Calculated properties

a collision-limit estimate on r2SCAN-D4//PBE0-D3(BJ) with Lindemann falloff predicts that the gas-phase reaction CH2CHNH2 → CH2CH + NH2 (remark: not checked against measurements) has a log10 of the upper limit to the rate constant in s⁻¹ at 300 °C in 100 Pa of N2 of -18.9. scalar-relativistic PBE0 gives an isolated Co⁰–Cd⁰ atom pair (lowest electronic state found, relative to the separate atoms) (remark: not checked against measurements) a two-body interaction energy at 0.3 Å separation of 8216.0 eV, a two-body interaction energy at 0.35 Å separation of 5529.3 eV, a two-body interaction energy at 0.4 Å separation of 3845.3 eV, a two-body interaction energy at 0.45 Å separation of 2769.2 eV, a two-body interaction energy at 0.5 Å separation of 2023.2 eV and a two-body interaction energy at 0.6 Å separation of 1063.2 eV. PBEsol on rescaled r2SCAN geometries predicts that a suspended (11-20)-oriented film, 1.78 nm in thickness, of osmium (Os) [P63/mmc] (13 atomic layers) (remark: this method missed its lab check on elements' work functions; the relaxation wasn't fully converged) has a Φ of 4.88 eV. ωB97M-V//ωB97X-D3(BJ) gives gaseous SnH(PMe3) (name: hydrido(trimethylphosphine)tin) (remark: not checked against measurements; a ground state's spin is unsure) an adiabatic electron affinity of 0.39 eV.